RPBE ΔSCF on r2SCAN+rVV10 geometries run on clean Mo(110) surface, surface Mo atom (bonded to 10 Mo, and to F of the adsorbate; level with the adsorbate-free surface's top heavy atom; one of 3 alike) beside reacted CF2 (split into CF (on Mo) and F (on Mo)), coverage 0.89 per nm² (remark: its lab check passed, but had no case like this; other products may be lower) finished: core-level Mo 3d5/2 binding energy (from the Fermi level, calibrated to one measured line) = 227.80 eV, core-level Mo 3d5/2 binding-energy shift (relative to the substrate's own line) = -0.09 eV